Q: What does ωB97M-V/SMD//B3LYP-D4 give for the second transition state in the aqueous cleavage of the B-N bond of B(OH)2-NHBH2 (a cluster model of boron nitride) by water (3 further explicit waters, in pure water, associative path; at this point: 3 H transfers)?
A: The WBI(B–N_leaving) is 0.64, the intrinsic atomic orbital partial charge on the central boron atom is 0.86 e and the net atomic charge of the leaving N from IAO population analysis is -0.83 e.

Q: What does ωB97M-V/SMD//B3LYP-D4 give for the first intermediate in the aqueous cleavage of the B-N bond of B(NH2)2-NHB(NH2)2 (a cluster model of boron nitride) by HF (3 further explicit waters, etchant at 1 mol/L, associative path; at this point: adduct)?
A: The WBI(B–N_leaving) is 0.86, the intrinsic atomic orbital partial charge on the central boron atom is 0.84 e, the net atomic charge of the leaving N from IAO population analysis is -0.87 e and the WBI(B–F, new bond) is 0.68.